## isolated slab with 8 metal-atom layers built from bulk ferroelectric Pca21 HfO2 in the (101) orientation, polar axis [001], coverage of 3 H2O per 36 Å² on each face, with 1 H⁺ per 36 Å² shifted from the positive face to the negative face
r2SCAN+rVV10 results
remark: not checked against measurements
effective coordination number (ECoN) of cation layer 7 from the positive polar face: 6.9
effective coordination number (ECoN) of cation layer 8 from the positive polar face: 6.2

## isolated slab with 8 metal-atom layers built from bulk ferroelectric Pca21 ZrO2 in the (101) orientation, P ∥ c, 4 H2O(ads) per face, 37 Å² cell
r2SCAN+rVV10 results
remark: not checked against measurements; it may have no barrier to the lower form; only metastable
effective coordination number (ECoN) of cation layer 7 from the positive polar face: 6.7
effective coordination number (ECoN) of cation layer 8 from the positive polar face: 6.5

## isolated slab with 8 metal-atom layers built from bulk ferroelectric Pca21 Hf0.5Zr0.5O2 in the (101) orientation, P ∥ c, alternating Hf/Zr planes, 1 × (NH2⁻ on the P+ face, H⁺ on the P− face) adsorbed per 37 Å²
r2SCAN+rVV10 results
remark: not checked against measurements
effective coordination number (ECoN) of cation layer 7 from the positive polar face: 6.5
effective coordination number (ECoN) of cation layer 8 from the positive polar face: 5.0